First-principles data

Q: What does r²SCAN give for MoW<sub>4</sub>V<sub>4</sub> in I4/mmm?
A: The V-site V<sub>zz</sub> is -0.23 ×10²¹ V/m², the (V<sub>xx</sub> − V<sub>yy</sub>)/V<sub>zz</sub> at the V site is 1, the absolute value of the nuclear quadrupole coupling constant of vanadium is 0.294 MHz, the max. NQR freq. (V) is 0.056 MHz, the W-site V<sub>zz</sub> is -3.40 ×10²¹ V/m² and the (V<sub>xx</sub> − V<sub>yy</sub>)/V<sub>zz</sub> at the W site is 0.46.

Q: What does r2SCAN+rVV10 give for Sn<sub>3</sub>GeSe<sub>4</sub> in Pmn2<sub>1</sub>?
A: The Ge-site V<sub>zz</sub> is -4.75 ×10²¹ V/m², the (V<sub>xx</sub> − V<sub>yy</sub>)/V<sub>zz</sub> at the Ge site is 0.91, the absolute value of the nuclear quadrupole coupling constant of germanium is 22.5 MHz and the max. NQR freq. (Ge) is 3.49 MHz.

Q: What does r²SCAN give for Al<sub>4</sub>Ir<sub>5</sub>Fe in P4/mmm?
A: The Fe-site V<sub>zz</sub> is -0.79 ×10²¹ V/m² and the (V<sub>xx</sub> − V<sub>yy</sub>)/V<sub>zz</sub> at the Fe site is 0.00.

Task: estimate the r²SCAN result for Y3Pt2ZnIn3 in P-62m.
Answer: In-site V<sub>zz</sub> -10.9 ×10²¹ V/m², (V<sub>xx</sub> − V<sub>yy</sub>)/V<sub>zz</sub> at the In site 0.56, absolute value of the nuclear quadrupole coupling constant of indium 204 MHz and max. NQR freq. (In) 33.1 MHz

Q: What does r2SCAN+rVV10 give for YLaBa<sub>3</sub>S<sub>6</sub> in R-3c?
A: The Ba-site V<sub>zz</sub> is 4.45 ×10²¹ V/m², the (V<sub>xx</sub> − V<sub>yy</sub>)/V<sub>zz</sub> at the Ba site is 0.55, the absolute value of the nuclear quadrupole coupling constant of barium is 25.4 MHz, the max. NQR freq. (Ba) is 13.3 MHz, the La-site V<sub>zz</sub> is -16.7 ×10²¹ V/m² and the (V<sub>xx</sub> − V<sub>yy</sub>)/V<sub>zz</sub> at the La site is 0.00.

Q: What does r2SCAN+U give for U2O(PO4)2 in Cmce?
A: The P-site V<sub>zz</sub> is 1.77 ×10²¹ V/m² and the (V<sub>xx</sub> − V<sub>yy</sub>)/V<sub>zz</sub> at the P site is 0.97.

Q: What does r²SCAN give for La2Pt4Ge3Si in P-4m2?
A: The La-site V<sub>zz</sub> is 1.50 ×10²¹ V/m², the (V<sub>xx</sub> − V<sub>yy</sub>)/V<sub>zz</sub> at the La site is 0.55, the absolute value of the nuclear quadrupole coupling constant of lanthanum is 7.46 MHz, the max. NQR freq. (La) is 1.55 MHz, the Si-site V<sub>zz</sub> is -2.58 ×10²¹ V/m² and the (V<sub>xx</sub> − V<sub>yy</sub>)/V<sub>zz</sub> at the Si site is 0.00.

Task: estimate the r²SCAN result for Ni<sub>2</sub>CoTi in P4/mmm.
Answer: Ti-site V<sub>zz</sub> 0.00 ×10²¹ V/m², Co-site V<sub>zz</sub> -1.48 ×10²¹ V/m², (V<sub>xx</sub> − V<sub>yy</sub>)/V<sub>zz</sub> at the Co site 0.00, absolute value of the nuclear quadrupole coupling constant of cobalt 15.0 MHz, max. NQR freq. (Co) 3.22 MHz and Ni-site V<sub>zz</sub> 1.65 ×10²¹ V/m²

Task: estimate the r²SCAN result for LaZnIn2 in Cmcm.
Answer: Zn-site V<sub>zz</sub> 1.50 ×10²¹ V/m², (V<sub>xx</sub> − V<sub>yy</sub>)/V<sub>zz</sub> at the Zn site 0.70, absolute value of the nuclear quadrupole coupling constant of zinc 4.42 MHz and max. NQR freq. (Zn) 1.23 MHz

Task: estimate the r²SCAN result for Ga<sub>6</sub>Au<sub>12</sub>Ba in R-3m.
Answer: Ba-site V<sub>zz</sub> -8.37 ×10²¹ V/m², (V<sub>xx</sub> − V<sub>yy</sub>)/V<sub>zz</sub> at the Ba site 0.00, absolute value of the nuclear quadrupole coupling constant of barium 47.8 MHz, max. NQR freq. (Ba) 23.9 MHz, Ga-site V<sub>zz</sub> 5.04 ×10²¹ V/m² and (V<sub>xx</sub> − V<sub>yy</sub>)/V<sub>zz</sub> at the Ga site 0.30

Task: estimate the r2SCAN+rVV10 result for C4H14CuK2N6O8 in P21/c.
Answer: K-site V<sub>zz</sub> -2.39 ×10²¹ V/m², (V<sub>xx</sub> − V<sub>yy</sub>)/V<sub>zz</sub> at the K site 0.41, absolute value of the nuclear quadrupole coupling constant of potassium 3.48 MHz, max. NQR freq. (K) 1.79 MHz, Cu-site V<sub>zz</sub> -3.80 ×10²¹ V/m² and (V<sub>xx</sub> − V<sub>yy</sub>)/V<sub>zz</sub> at the Cu site 0.61

Q: What does r2SCAN+rVV10 give for Rb2TlTcI8 in P2/m?
A: The Tc-site V<sub>zz</sub> is 3.95 ×10²¹ V/m², the (V<sub>xx</sub> − V<sub>yy</sub>)/V<sub>zz</sub> at the Tc site is 0.26, the absolute value of the nuclear quadrupole coupling constant of technetium is 12.3 MHz and the max. NQR freq. (Tc) is 2.04 MHz.

Task: estimate the r2SCAN+rVV10 result for CaLiRbI<sub>4</sub> in P2<sub>1</sub>/m.
Answer: Rb-site V<sub>zz</sub> -2.54 ×10²¹ V/m², (V<sub>xx</sub> − V<sub>yy</sub>)/V<sub>zz</sub> at the Rb site 0.32, absolute value of the nuclear quadrupole coupling constant of rubidium 8.21 MHz, max. NQR freq. (Rb) 4.17 MHz, Li-site V<sub>zz</sub> -0.023 ×10²¹ V/m² and (V<sub>xx</sub> − V<sub>yy</sub>)/V<sub>zz</sub> at the Li site 0.95

Q: What does r²SCAN give for Ni<sub>2</sub>Sb<sub>3</sub>Te in Pm?
A: The Te-site V<sub>zz</sub> is -12.1 ×10²¹ V/m² and the (V<sub>xx</sub> − V<sub>yy</sub>)/V<sub>zz</sub> at the Te site is 0.77.

Task: estimate the r²SCAN result for Pd<sub>6</sub>HfMg<sub>5</sub> in Immm.
Answer: Hf-site V<sub>zz</sub> -3.24 ×10²¹ V/m², (V<sub>xx</sub> − V<sub>yy</sub>)/V<sub>zz</sub> at the Hf site 0.81, absolute value of the nuclear quadrupole coupling constant of hafnium 264 MHz and max. NQR freq. (Hf) 52.7 MHz

Q: What does r²SCAN give for Ga<sub>9</sub>Hf<sub>2</sub>Mg in P4/mmm?
A: The Mg-site V<sub>zz</sub> is 0.56 ×10²¹ V/m², the (V<sub>xx</sub> − V<sub>yy</sub>)/V<sub>zz</sub> at the Mg site is 0.00, the absolute value of the nuclear quadrupole coupling constant of magnesium is 2.68 MHz, the max. NQR freq. (Mg) is 0.804 MHz, the Hf-site V<sub>zz</sub> is -0.59 ×10²¹ V/m² and the (V<sub>xx</sub> − V<sub>yy</sub>)/V<sub>zz</sub> at the Hf site is 0.00.